compound, case, functional, remark, share of the named motion in the band [%]
OH-terminated amorphous SiO2 (4.1 OH nm⁻²), "band of the C-C stretch of CH3 bonded to C (mixed with the N-C stretch of CH3 bonded to N; one mode per cell) at the reacting site after the step O-H* + Hf(NEtMe)4 → O-Hf(NEtMe)3* + HNEtMe, A_cell = 1.5 nm²", r2SCAN+rVV10, "one small patch, and a learned potential made the glass; the product may have lower forms", 41